We ran GGA-PBEsol on Co3Cu4Ti (P3m1) and found that its heat of formation is 0.11 eV/atom. We ran SevenNet-0 (machine-learned potential) on Ni3CoSi8 (Cmmm) and found that its volume per atom is 13.2 Å³/atom. When HfSn2S6 (P-3m1) (-2% biaxial strain parallel to (0001)) is calculated with r2SCAN+D3(BJ), the lattice constant a is 3.572 Å, the c-axis lattice parameter is 17.96 Å, the ρ_calc is 5.088 g/cm3, the average distance from each atom to its closest neighbor is 2.538 Å, the minimum distance from Hf to its nearest neighbors is 2.524 Å and the distance from hafnium to the furthest atom in its first coordination sphere is 2.524 Å. We ran rigid-ion Morse (force field) on Zr3GeO8 (I-42m) (+1% strain applied along the [110] axis) and found that its total energy per atom referenced to zero strain is 0.642 meV per atom and its σ (uniaxial, tension positive) is 1.863 GPa. When MoPAs (Cmc2_1) is calculated with GGA-PBE, the heat of formation is -0.41 eV/atom. When zinc oxide (F-43m) is calculated with PBE+D3(BJ), the heat of formation is -1.42 eV/atom. Measurements on ZnO (wurtzite, P63mc) find a formation enthalpy of -350 kJ/mol (300 K). We ran MACE-MPA-0 (machine-learned potential) on TiSi2O6 (C2) (+2% strain applied along the [010] axis) and found that its volume per atom is 15.5 Å³/atom. We ran HSE06 hybrid DFT on AlScSb2 (P3m1) and found that its theoretical lowest direct bandgap is 1.951 eV.